Simulation summary

Compound & Space group & System & Theory & Remark & Result & measured \\
\hline
ordered NbWSe$_{2.5}$Te$_{1.5}$ & #156 & (0001) in-plane biaxial strain of +0.5% & rev-vdW-DF2 & - & lattice strain perpendicular to the (0001) planes -0.114 % & - \\
ordered Zn$_{0.5}$Cd$_{0.5}$Sc$_{2}$O$_{4}$ & #216 & - & LDA & - & harmonic mean of the directional hole effective masses 0.929 m_e & - \\
Mg2YCP & P4mm & - & r2SCAN & - & formation energy -0.63 eV per atom & - \\
KNi2Se2 & I4/mmm & - & r2SCAN & without LO-TO splitting & highest Γ-point phonon frequency 226 cm^-1 & - \\
β-tritin tetranitride & - & - & PBEsol & - & mass per unit volume 5.904 g/cc; average distance from each atom to its closest neighbor 2.029 Å; lattice constant a 8.829 Å; length of lattice vector c 3.434 Å; minimum distance from Sn to any other atom 2.024 Å & Sn3N4 (γ, spinel, Fd-3m): density = 7.42 g/cm³ \\
Lu$_{3}$ZrSe$_{4}$ & #221 & same cell size and shape as Lu$_{3}$ZrS$_{4}$ & PBE & - & computed E$_{g}$ 0.00 eV & - \\
hcp palladium & #194 & - & PBE & doubtful: the average over energy may be far from the value at the Fermi level itself, and can even change the other way & DOS within ~0.2 eV of E$_{F}$ 2.394 states/eV per atom & - \\
HfZrH4 & P4/mmm & - & r2SCAN & doubtful: the cells may differ in a second way, such as a distortion that only some of them made, so their differences needn't come from the stated change & DOS within ~0.4 eV of E$_{F}$ 0.198 states/eV per atom; relative energy E$_{rel}$ (reference: R-3m ordering) -8.121 meV/atom & - \\
orthorhombic barium metatitanate & - & - & PBEsol & - & structural energy difference relative to the P63/mmc form -13.27 meV/atom & - \\
FeCo7 & Cmm2 & -1% uniaxial strain along [010] & PBE & - & lattice constant a 5.000 Å; lattice parameter b 8.049 Å; length of lattice vector c 4.323 Å; mass per unit volume 8.941 g/cc; average distance from each atom to its closest neighbor 2.459 Å; shortest Co–X distance (X in the first shell) 2.449 Å & - \\
HfTiNbN$_{3}$ & #156 & - & PET-MAD-S 1.6 (machine-learned potential) & - & Hill-averaged shear modulus G$_{H}$ 126.6 GPa; E$_{VRH}$ 320.7 GPa; elastic stiffness coefficient c$_{11}$ 375.6 GPa; elastic stiffness coefficient c$_{12}$ 118.9 GPa; elastic stiffness coefficient c$_{13}$ 176.9 GPa; elastic stiffness coefficient c$_{33}$ 366.7 GPa & - \\
Heusler TiRu$_{2}$Al & #225 & - & LDA & without LO-TO splitting & highest Γ-point phonon frequency 337 cm^-1 & - \\